Task: estimate the r²SCAN result for a (001)-oriented surface of AlPt₅Ta (P4/mmm, no. 123).
Answer: WF 4.7 eV

Q: What does r²SCAN give for the (411) surface of Pd8Ge (I4/mmm)?
A: The WF is 4.9 eV.

Q: What does r²SCAN give for the (01-13) surface of SrZr2N3 (P-3m1)?
A: The WF is 2.5 eV.

Q: What does PBEsol give for a (001)-oriented surface of L10 PtZn?
A: The WF is 4.2 eV.

Task: estimate the r²SCAN result for a (101̄0)-oriented surface of Be₂Co₃Si (P3̄m1, no. 164) (spin polarization neglected).
Answer: WF 4.7 eV

Q: What does r²SCAN give for a (301)-oriented surface of Ni₈Si (I4/mmm, no. 139)?
A: The WF is 5.0 eV.

Task: estimate the PBEsol result for a (101̄2)-oriented surface of C₂Re₃V (P6₃/mmc, no. 194).
Answer: WF 4.9 eV

Q: What does r²SCAN give for a (001)-oriented surface of GaInRh₂ (P4/mmm, no. 123)?
A: The WF is 3.8 eV.

Q: What does r²SCAN give for a (010)-oriented surface of CuMg₂ (Fddd, no. 70)?
A: The WF is 3.8 eV.

Task: estimate the r²SCAN result for a (311)-oriented surface of B₂Ru₅Ti₃ (P4/mbm, no. 127).
Answer: WF 4.4 eV

Task: estimate the PBEsol result for the (221) surface of ZrIrPt2 (P4/mmm).
Answer: WF 4.7 eV

Q: What does r²SCAN give for the (110) surface of FeB-type MnB (Pnma)?
A: The WF is 4.5 eV.